Simulation summary

IrGa₂ (space group Fm3̄m) was studied in DFT (LDA), where its K0 equals 163 GPa.
Within DFT-PBEsol, PbCdSnSe3 (space group P3m1) is found to have a K0 of 60 GPa.